First-principles data

r2SCAN meta-GGA gives SnZnRhLi (space group No. 216) a shear modulus of 37 GPa and a modulus of elasticity in tension of 99 GPa.

r²SCAN+U predicts that Ca2Fe2O5 (dicalcium ferrite) (space group No. 55) has a shear modulus of 49 GPa and a modulus of elasticity in tension of 130 GPa.

r²SCAN+U gives Cr5CoCa6O24 (space group No. 119) a shear modulus of 29 GPa and a modulus of elasticity in tension of 78 GPa.

r²SCAN+rVV10 predicts that Pt2Ba6Se (space group No. 12) has a shear modulus of 7 GPa and a modulus of elasticity in tension of 17 GPa.

r2SCAN meta-GGA gives Ba5BiMo4O8F21 (space group P1) a shear modulus of 21 GPa and a modulus of elasticity in tension of 52 GPa.

r²SCAN+U gives tetragonal spinel copper(II) chromite a shear modulus of 83 GPa and a modulus of elasticity in tension of 218 GPa.

r²SCAN+rVV10 gives Li4HgCd3S6 (space group P42cm) a shear modulus of 20 GPa and a modulus of elasticity in tension of 52 GPa.

r²SCAN+rVV10 predicts that WTiO5 (space group No. 12) has a shear modulus of 65 GPa and a modulus of elasticity in tension of 158 GPa.

r²SCAN+rVV10 predicts that B6PoO12 (space group R-3) has a shear modulus of 33 GPa and a modulus of elasticity in tension of 84 GPa.

r²SCAN+U gives Ni29Ir2O32 (space group C2/m) a shear modulus of 99 GPa and a modulus of elasticity in tension of 257 GPa.

r²SCAN+rVV10 gives NiCs2O2 (space group No. 139) a shear modulus of 11 GPa and a modulus of elasticity in tension of 29 GPa.

r2SCAN meta-GGA predicts that AuCu3O4 (space group No. 10) has a shear modulus of 26 GPa and a modulus of elasticity in tension of 74 GPa.

r2SCAN meta-GGA gives ThLaB4C2 (space group No. 166) a shear modulus of 120 GPa and a modulus of elasticity in tension of 289 GPa.

r2SCAN meta-GGA gives AlSmCaGeO6 (space group No. 7) a shear modulus of 117 GPa and a modulus of elasticity in tension of 295 GPa.

r²SCAN+rVV10 predicts that AcPS (space group Pnma) has a shear modulus of 41 GPa and a modulus of elasticity in tension of 103 GPa.

r2SCAN meta-GGA predicts that PtCuKS3 (space group No. 63) has a shear modulus of 19 GPa and a modulus of elasticity in tension of 50 GPa.